At the vdW-DF-cx level, Sc₅Al₂P₇ in C2/m, monoclinic (+1% biaxial strain in the (010) plane) shows a near-Fermi-level density of states (DOS, window half-width ≈ 0.4 eV) of 0.166 states/eV per atom, an energy difference ΔE with respect to the unstrained lattice of 2.639 meV/atom and an average in-plane stress (σ_xx + σ_yy)/2 (tensile > 0) of 2.299 GPa.
According to PBEsol, γ-Co₂Zn₁₁ (remark: doubtful) has a near-Fermi-level density of states (DOS, window half-width ≈ 0.4 eV) of 0.413 states/eV per atom.
At the LDA level, Ta₃VC₄ in P2₁/m, monoclinic shows a near-Fermi-level density of states (DOS, window half-width ≈ 0.4 eV) of 0.380 states/eV per atom.
At the r2SCAN level, Ni8GeSi7 in Cm (+1.6% biaxial strain in the (001) plane, other dimensions held) shows a near-Fermi-level density of states (DOS, window half-width ≈ 0.4 eV) of 0.293 states/eV per atom and an average in-plane stress (σ_xx + σ_yy)/2 (tensile > 0) of 5.571 GPa.
According to PBE, Ti3NbCo12 in Cmmm has a near-Fermi-level density of states (DOS, window half-width ≈ 0.4 eV) of 1.193 states/eV per atom.
At the PBE level, La₃TiAl₂O₉ in P4/mmm, tetragonal (-1% uniaxial strain along [110]) shows a near-Fermi-level density of states (DOS, window half-width ≈ 0.4 eV) of 0.197 states/eV per atom, a spin polarization around the Fermi energy of 28.24 %, a largest local magnetic moment (spin contribution) of 0.509 μ_B, an energy difference ΔE with respect to the unstrained lattice of 1.018 meV/atom and a uniaxial stress (+ tensile, − compressive) of -2.709 GPa.
According to r²SCAN+rVV10, Zr₃Ti₃C₂N₄ in Cm, monoclinic (+2% uniaxial strain along [010]) has a near-Fermi-level density of states (DOS, window half-width ≈ 0.4 eV) of 0.336 states/eV per atom.
At the revTPSS level, hexagonal FeGe (no spin) (remark: doubtful) shows a near-Fermi-level density of states (DOS, window half-width ≈ 0.4 eV) of 1.562 states/eV per atom.